First-principles data

crystal  functional  remark  result
Ba2Nb5O9(001)/BeTe(110)  r²SCAN+rVV10 with HSE06 band edges  this method failed a lab check: a barrier's change between two metals on one substrate  electron barrier 0.330 eV; hole barrier 2.05 eV
HfRu(110)/cubic ZnS(110)  r²SCAN+rVV10 with HSE06 band edges  this method failed a lab check: a barrier's change between two metals on one substrate  electron barrier 0.510 eV; hole barrier 2.89 eV
Pt(100)/ZnAl2O4(100), coincidence cell 4  r²SCAN+rVV10 with HSE06 band edges  this method failed a lab check: a barrier's change between two metals on one substrate  electron barrier 1.43 eV; hole barrier 4.61 eV
TiAl3(001)/GaAs(110)  r²SCAN+rVV10 with HSE06 band edges  this method failed a lab check: a barrier's change between two metals on one substrate  electron barrier 0.660 eV; hole barrier 0.646 eV
Fm-3m Ag(100) on P4/nmm LaCuOSe(102)  r²SCAN+rVV10 with HSE06 band edges  this method failed a lab check: a barrier's change between two metals on one substrate  electron barrier 1.62 eV; hole barrier 1.00 eV
single-layer Sb2Te3 supported on Co(0001)  r²SCAN+rVV10 with HSE06 band edges  this method failed a lab check: a barrier's change between two contacts, against spectra  electron barrier -0.350 eV; hole barrier 1.08 eV
single-layer MoTe2 supported on Rh(111)  r²SCAN+rVV10 with HSE06 band edges  this method failed a lab check: a barrier's change between two contacts, against spectra  electron barrier 0.802 eV; hole barrier 0.574 eV
Lu3Si5 on Ge(001)  r²SCAN with HSE06 band edges  -  electron barrier 0.189 eV; hole barrier 0.463 eV
Pmmn CuTe(001) on R3m GeTe(11-20)  r²SCAN+rVV10 with HSE06 band edges  this method failed a lab check: a barrier's change between two metals on one substrate  electron barrier 0.760 eV
Cu(111)/Mg4Nb2O9(0001)  r²SCAN+rVV10 with HSE06 band edges  this method failed a lab check: a barrier's change between two metals on one substrate  electron barrier 2.13 eV; hole barrier 3.11 eV
NiS(11-20)/MgF2(100), coincidence cell 2  r²SCAN+rVV10 with HSE06 band edges  this method failed a lab check: a barrier's change between two metals on one substrate  electron barrier 3.51 eV; hole barrier 6.12 eV
Fm-3m Al(100) on P4/nmm CaHCl(001)  r²SCAN+rVV10 with HSE06 band edges  this method failed a lab check: a barrier's change between two metals on one substrate  electron barrier 1.99 eV; hole barrier 2.93 eV